V_O near the GeO2/Ge(110) interface, site in the amorphous GeO2 film, 0.3 Å off interface 1, CN = 2 (Ge); HSE (remark: one site in one model; the carrier is trapped on other atoms nearby; this method missed its lab check); 73Ge isotropic hyperfine interaction at the main spin-bearing atom, charge state -1: -300.1 MHz